r2SCAN meta-GGA gives a (1 0 0)-oriented surface of YBi12O20 (yttrium bismuth oxide) [#197] (terminated by 2 O over 2 Bi) a direction-averaged surface stress (tensile positive) of -0.1 N/m. HSE06 hybrid DFT predicts that MnS2 [R-3m] has a computed E_g (monolayer) of 0.72 eV. HSE06 hybrid DFT predicts that substitutional Tm on the Sr site (Tm_{Sr}) in Sr3Sc2O6 (strontium scandium oxide) [#139] (crystallographic site 2a located at 0, 0, 0) (remark: 4f levels left out) has a transition level ε(0/+1) measured from the VBM of 4.01 eV and a transition level ε(0/+1) measured down from the CBM of 0.03 eV. r2SCAN meta-GGA gives a neutral Ni-site vacancy (V_{Ni}) in orthorhombic Ni2Si (4c position, (x, y, z) = (0.17, 0.25, 0.56), nickel-rich environment) an energy of formation of 1.2 eV. r2SCAN meta-GGA predicts that a (1 0 0)-oriented surface of Sr-Mg-Zn compound Sr4MgZn [#123] (terminated by half a layer of Sr2Mg over Sr2Zn) has a direction-averaged surface stress (tensile positive) of 0.0 N/m. r2SCAN with HSE06 band edges predicts that Mg on Na's site in KNa2BO3 [Pmmn] (remark: further charges may be stable) has an unpaired electron count at charge +1 of 0.00 and an unpaired electron count at charge 0 of 1. r2SCAN with HSE06 band edges gives a F-site vacancy (V_{F}) in CsFO7P2Si [#4] an unpaired electron count at charge +1 of 0.00, an unpaired electron count at charge 0 of 1 and an unpaired electron count at charge -1 of 0.00. r2SCAN meta-GGA gives a neutral Mg vacancy in MgZrN2 [I41/amd] (Mg-rich) an energy of formation of 5.5 eV.